Computed values

Formula & Space group & Case & Theory & Remark & Result \\
\hline
Sc2YN3 & Cmcm & C_N (next to 4 Sc and 1 Y), 1 of 18 replaced & DFT (r2SCAN) & - & unit-cell edge length a 11.47 Å; lattice parameter b 6.619 Å; lattice parameter c 4.660 Å; mean dopant-site bond length (CN = 5) 2.270 Å; relative change in volume per atom 0.715 % \\
AlMg2NaS4 & I-42m & Mg_Al (q = 0), supercell of 64 atoms & BEEF-vdW & - & net spin magnetic moment per cell 0.998 μ_B; maximum site-projected spin moment 0.107 μ_B \\
MnCN2 & R-3m & O_N, 1 of 16 replaced & hybrid DFT (HSE06) & doubtful: it includes the strain energy of another functional's geometry & energy of substitution 0.77 eV \\
Pt3S2TeSe3 & - & sheet & DFT-PBEsol & - & enthalpy of mixing from the two-dimensional end members Pt3S2Se4 and Pt3S2Te4 of the same structure type 5.771 meV per atom \\
RhFe5 & P-3m1 & V_Fe (q = 0) (site 3 of 3), supercell of 36 atoms, under iron-rich conditions & PET-OMat-S (machine-learned potential) & - & energy of formation 1.90 eV \\
Sn2Se3 & R-3m & - & r²SCAN+D3(BJ) & - & electronic DOS in a window of about ±0.2 eV centered on the Fermi energy 0.339 states/eV per atom \\
PtLaGe3 & I4mm & - & DFT (r2SCAN) & - & electronic DOS in a window of about ±0.2 eV centered on the Fermi energy 0.244 states/eV per atom \\
CoFe5Mn2 & I4mm & - & PET-OMat-S (machine-learned potential) & - & average volume per atom 11.2 Å³ per atom \\
Zr3Nb2Ge3 & P63/mcm & Sn substituting for Ge, 1 in 12 & hybrid DFT (HSE06) & - & energy of substitution 1.07 eV \\
α-As2Te3 & C2/m & Al_As (3-fold site), 1 of 12 replaced & LAK & doubtful: it includes the strain energy of another functional's geometry & energy of substitution -0.80 eV \\
Pb2IrLiO6 & R3 & Ga_Pb (site 2 of 2), 1 of 8 replaced & DFT (r2SCAN) & - & electronic DOS in a window of about ±0.4 eV centered on the Fermi energy 0.375 states/eV per atom \\
Pb4Sr2TeSe5 & C2/m & - & HISS & - & computed bandgap energy 1.68 eV \\
Ru5Y6Mg & C2/m & Pd_Ru (site 3 of 3), 1 of 10 replaced & DFT (r2SCAN) & - & unit-cell edge length a 8.470 Å; lattice parameter b 14.60 Å; lattice parameter c 4.876 Å; mean dopant-site bond length (CN = 8) 2.989 Å; relative change in volume per atom 0.694 % \\
Ti2Cd2TlCs3O8 & P-4 & - & MACE-MPA-0 (machine-learned potential) & - & E_f -2.06 eV atom⁻¹ \\
AuTaHf2 & P4/mmm & Mo_Ta, 1 of 8 replaced & DFT-PBEsol & - & energy of substitution -0.39 eV \\
CoIr2Sc3(0 1 0) surface & Cmmm & slab thickness = 20.1 Å & r²SCAN+rVV10 & doubtful: it includes the strain energy of another functional's geometry & E_surf 2.27 J m⁻² \\